First-principles data

formula	space group	system	method	remark	result
Zr3MoC4	C2/m	(010) surface, 6.5 Å film	DFT-PBEsol	-	density of states within about 0.2 eV of the Fermi level 0.382 states/eV per atom
ZrSnTe	P4/nmm, tetragonal	(100) facet, thickness t = 4.1 Å	DFT-PBE	doubtful	density of states within about 0.2 eV of the Fermi level 0.750 states/eV per atom
C49 titanium disilicide	-	(001) facet, thickness t = 5.3 Å	DFT (LDA)	-	density of states within about 0.2 eV of the Fermi level 0.466 states/eV per atom
Ti3CuAl2	P2/m, monoclinic	(001) facet, thickness t = 6.8 Å	DFT-PBEsol	-	density of states within about 0.2 eV of the Fermi level 1.357 states/eV per atom; largest spin moment on one atom 0.002 μB
PtGa	P213, cubic	-	DFT-PBEsol	-	density of states within about 0.2 eV of the Fermi level 0.217 states/eV per atom
TaMoS2Se2	Cm	sheet, 2 layers	DFT (LDA)	-	density of states within about 0.2 eV of the Fermi level 0.544 states/eV per atom
In (indium metal)	R-3m, rhombohedral	(10-11) facet, thickness t = 11.5 Å	PW91	doubtful	density of states within about 0.2 eV of the Fermi level 0.624 states/eV per atom
NiAl5	P2/m	(001) surface, 12.9 Å film	DFT-r2SCAN	doubtful: the cells may differ in a second way, such as a distortion that only some of them made, so their differences needn't come from the stated change	density of states within about 0.2 eV of the Fermi level 0.442 states/eV per atom
W3GeSi5	Fmm2	(100) surface, 9.1 Å film	DFT-PBE	-	density of states within about 0.2 eV of the Fermi level 0.543 states/eV per atom
MoP2	C2/m	-	DFT (LDA)	-	density of states within about 0.2 eV of the Fermi level 0.228 states/eV per atom
FeCu4Al5	C2/m	(010) surface, 4.0 Å film	DFT-PBEsol	-	density of states within about 0.2 eV of the Fermi level 0.574 states/eV per atom; spin polarisation near the Fermi level -14.46 %; largest spin moment on one atom 1.757 μB
tetragonal diplatinum silicide	-	(101) facet, thickness t = 9.9 Å	DFT-PBEsol	-	density of states within about 0.2 eV of the Fermi level 0.309 states/eV per atom
CuZn	R-3m, rhombohedral	(11-20) facet, thickness t = 7.9 Å	PBE+D3	doubtful	density of states within about 0.2 eV of the Fermi level 0.288 states/eV per atom
HfTi2N3	P-3m1, trigonal	(10-10) facet, thickness t = 10.6 Å	BLYP	-	density of states within about 0.2 eV of the Fermi level 0.454 states/eV per atom
MoReS4	Pmma, orthorhombic	atomically thin sheet, number of layers: 3	optB88-vdW	-	density of states within about 0.2 eV of the Fermi level 0.473 states/eV per atom
Ti2NP	R-3m, rhombohedral	(11-20) facet, thickness t = 7.9 Å	DFT-PBE	-	density of states within about 0.2 eV of the Fermi level 0.557 states/eV per atom